Within HSE06 on r2SCAN+rVV10 geometries, a t-HfO₂ (001) slab in vacuum (P42/nmc, 6 cation layers) (top and bottom surfaces each with 1 O swapped for as many NH per 25 Å², Miller indices of the 3.6 × 3.6 × 5.2 Å cell) (remark: not checked against measurements; it may have no barrier to the lower form; only metastable) is found to have a surface energy (mean of both faces, relative to the crystal and free NH3 and H2O at 0 K) of 1.93 J/m2, an energy relative to the bulk monoclinic (P21/c) phase and free NH3 and H2O at 0 K of 665.9 meV per cation and an energy change from the bare film (per O replaced by NH, taking up NH3 and giving off H2O, negative if favorable) of 0.959 eV.
Within LDA on r2SCAN+rVV10 geometries, a slab model of the antipolar orthorhombic Pbca Hf₀.₅Zr₀.₅O₂ (100) surface (free-standing, 6 cation layers) (alternating Hf/Zr planes, 2 F substituting for each of 2 O per 27 Å² per side, indexed to a 10.0 × 5.2 × 5.1 Å cell) (remark: not checked against measurements) is found to have a surface energy (mean of both faces, relative to the crystal and free HF and H2O at 0 K) of -1.05 J/m2, an energy relative to the bulk monoclinic (P21/c) phase and free HF and H2O at 0 K of -263.1 meV per cation, an energy of the crystal that it was cut from relative to the bulk monoclinic (P21/c) phase of 26.8 meV per cation, an energy change from the bare film (per O replaced by 2 F, taking up HF and giving off H2O, negative if favorable) of -2.568 eV and a magnitude of the difference between its faces' vacuum levels of 0.00 eV.
Within HSE06 on r2SCAN+rVV10 geometries, an unsupported (010) nanosheet comprising 6 cationic layers of orthorhombic Pca21-ZrO₂ (polar axis along c, each face with 1 × (2 N substituted for 3 O) per 27 Å² surface cell) (remark: not checked against measurements) is found to have a surface energy (mean of both faces, relative to the crystal and free NH3 and H2O at 0 K) of 4.42 J/m2, an energy relative to the bulk monoclinic (P21/c) phase and free NH3 and H2O at 0 K of 1296.9 meV per cation, an energy of the crystal that it was cut from relative to the bulk monoclinic (P21/c) phase of 62.7 meV per cation, an energy change from the bare film (per 3 O replaced by 2 N, taking up NH3 and giving off H2O, negative if favorable) of 4.485 eV, a magnitude of the difference between its faces' vacuum levels of 0.00 eV and a change in ionisation energy from the bare film (from the bulk band edge, mean of both faces) of -1.78 eV.